Simulation summary

We ran harmonic transition-state theory on RPBE//rev-vdW-DF2 on the reaction HCOOH* → HCO* + OH* on Ir(111) precovered with 1.9 (MeCp) per nm² (slab area 1.61 × 10⁻¹⁴ cm² per cell) and found that its 300 °C reverse rate constant per site at unit coverages, log10(k/s⁻¹) is 8.3.
When the decomposition of SiF2I2* into SiF2I* and I* over Si/Ti-terminated TiSi2(131) in the C54 phase (lattice constants ordered a < b < c) is calculated with harmonic transition-state theory on r²SCAN+rVV10//rev-vdW-DF2 (remark: the same calculation in rev-vdW-DF2 missed its lab check on barriers; it probably has a faster way to split; no saddle, as the path falls straight to the products; a reactant or product has no intact minimum), the 300 °C reverse rate constant per site at unit coverages, log10(k/s⁻¹) is 0.5.
We ran harmonic transition-state theory on rev-vdW-DF2 on the reaction CH3* → CH2* + H* on Si-terminated Mo3Si(110) precovered with 7.4 CH3 per nm² (slab area 1.35 × 10⁻¹⁴ cm² per cell) (remark: this method missed its lab check on clean surfaces' barriers; the layer rearranges into a lower form than its reference; the layer has a lower arrangement that the search missed; the barrier may be too high, as the path starts above the reactants' lowest state) and found that its 300 °C reverse rate constant per site at unit coverages, log10(k/s⁻¹) is 6.9.
We ran harmonic transition-state theory on optB88-vdW//rev-vdW-DF2 on Si2H6* dissociation into SiH3SiH2* + H* on the Mo(110) surface at an acac coverage of 2.3 nm⁻² (1.75 nm² cell, acac: acetylacetonate) (remark: the same calculation in rev-vdW-DF2 missed its lab check on clean surfaces' barriers; an adsorbed state may be short-lived; the layer has a lower arrangement that the search missed; further bonds break past the saddle) and found that its 300 °C reverse rate constant per site at unit coverages, log10(k/s⁻¹) is 3.5.
When the decomposition of Si3H8* to SiH3SiHSiH3* + H* over Co/Si-terminated CoSi(100) in the presence of preadsorbed atomic chlorine (8.5 atoms/nm²) (slab area 1.17 × 10⁻¹⁴ cm² per cell) is calculated with harmonic transition-state theory on r²SCAN+rVV10//rev-vdW-DF2 (remark: the same calculation in rev-vdW-DF2 missed its lab check on clean surfaces' barriers; the surface itself rearranges; the layer rearranges into a higher form than its reference, and a lower one may exist; the barrier may be too low, as DFT didn't follow the whole path; the slab's lower magnetic state isn't used), the 300 °C reverse rate constant per site at unit coverages, log10(k/s⁻¹) is 3.4 and the base-10 logarithm of the reaction probability per incident gas molecule at 300 °C, if not blocked by the layer is -13.6.
We ran harmonic transition-state theory on RPBE//rev-vdW-DF2 on the reaction SiBrI3* → SiI3* + Br* on Si-terminated hexagonal MoSi2(10-11) (remark: the surface itself rearranges; an adsorbate has partly split) and found that its 300 °C reverse rate constant per site at unit coverages, log10(k/s⁻¹) is -0.8.
We ran harmonic transition-state theory on rev-vdW-DF2 on RhH(CO)4(a) → Rh(CO)4(a) + H(a) on the Rh(111) facet (remark: this method missed its lab check on barriers; a ligand is bound by another atom than usual; it probably has a faster way to split) and found that its 300 °C reverse rate constant per site at unit coverages, log10(k/s⁻¹) is 6.0.
We ran harmonic transition-state theory on rev-vdW-DF2 on loss of SiH3 from adsorbed SiH3CH3, giving CH3* and SiH3*, on Si-terminated TaSi2(10-12) already carrying 3.9 N(CH3)2 per nm² (slab area 1.53 × 10⁻¹⁴ cm² per cell) (remark: this method missed its lab check on clean surfaces' barriers; the surface itself rearranges; the layer rearranges into a higher form than its reference, and a lower one may exist; only an estimate, as no saddle converged) and found that its 300 °C reverse rate constant per site at unit coverages, log10(k/s⁻¹) is -7.0.